formula & space group & case & functional & remark & conduction-band effective mass [mₑ] \\
\hline
Bi2OS2 & C2/m & sheet, 2 layers & rVV10 & - & 0.80 \\
RbZnP & P-6m2 & - & HISS+SOC & - & 0.21 \\
RbCdIrCl₆ & P312 & - & TASK & doubtful & 6.53 \\
SiGeS4 & P21 & - & HSE06+D3(BJ) & - & 0.92 \\